Within r2SCAN, a neutral Y-on-Ga antisite (8-fold site) in YRh4NiGa2 [P4/mmm] (32-atom cell, from the pure elements) is found to have an E_f of 1.1 eV.
Within N12, the Sn_Ga defect in Mn4Co5Ga [P4/mmm] (1 of 4 replaced) is found to have an electronic DOS in a window of about ±0.4 eV centered on the Fermi energy of 0.816 states/eV per atom, an electron spin polarization in an energy window around E_F of 65.40 %, a total magnetic moment per cell of 65.22 μB and a largest single-site spin moment (m_max) of 2.777 μB.
Y2SSe2 [Immm] was studied in HSE06, where its ΔH_f equals -2.2 eV atom⁻¹.
Within HISS, the (10-10) surface plane of Ti3TaNb2Ru6 [P-3m1] (slab thickness = 7.6 Å) (remark: doubtful: it includes the strain energy of another functional's geometry) is found to have a γ_surf of 2.9 J/m2.
The (110) surface plane of CrNi5 [P4/mmm] (slab thickness = 8.6 Å) was studied in HSE12, where its calculated E_gap equals 0.0 eV.
Within HSE06, NdIrSi3 [I4mm] is found to have an electronic DOS in a window of about ±0.2 eV centered on the Fermi energy of 0.229 states/eV per atom, an electron spin polarization in an energy window around E_F of -2.34 % and a largest single-site spin moment (m_max) of 3.027 μB.
The (100) surface plane of CoNi2Al4 [C2/m] (slab thickness = 8.8 Å) was studied in WC (remark: doubtful: the k-mesh, or the interpolation on it, may be too coarse), where its work function φ equals 4.1 eV.
Within PBEsol, a film with its surfaces parallel to the (10-11) planes of ZrGe2O6 (~12 Å thick, indexed on the ordered crystal's axes) is found to have an a-axis lattice constant of 4.879 Å, a lattice parameter b of 6.686 Å, an average nearest-neighbour interatomic distance of 1.875 Å and a distance between the outermost atomic planes of 11.61 Å.